Computed values

Mo(110) with a half-monolayer (2×1) array of O adatoms in 3-fold hollow positions, reaction TiCl4 → TiCl3* + Cl* (dissociative adsorption), 1.12 nm² surface cell by r2SCAN+rVV10 (remark: this method missed its lab check on barriers; a higher saddle may lie on the way; the saddle covers only a later part of the step; the saddle covers only part of the step) -> reverse reaction barrier 0.44 eV
bare Ta(110) substrate, ordered monolayer of the sulfonic acid C12H26O3S (R-SO3H → RSO3* + ½ H2, R = dodecyl) by r2SCAN+rVV10 on rev-vdW-DF2 geometries (remark: this kind of calculation missed its lab check) -> most stable coverage by energy per molecule (among 3.72, 4.35 and 5.21) 3.72 molecules/nm²
Pd at the [1-210](10-11) STGB in hcp Ru (tilt axis [1-210], boundary plane (10-11)), solute on the Ru site 2.3 Å away from the interface plane, boundary area of 0.66 nm² per solute atom by r²SCAN (remark: this method missed its lab check) -> E_seg vs. substitutional solute in bulk Ru (E_seg < 0: segregation favored) -0.12 eV
uncharged aqueous species [GeF2(H2O)], trigonal pyramid, spin singlet by ωB97M-V/SMD//B3LYP-D4 with no outer waters -> intrinsic atomic orbital (IAO) charge of the Ge atom 1.04 e, average F ligand charge (IAO) -0.63 e, sum of IAO atomic charges over the coordinated water molecule 0.22 e, IAO charge on the most positive H 0.444 e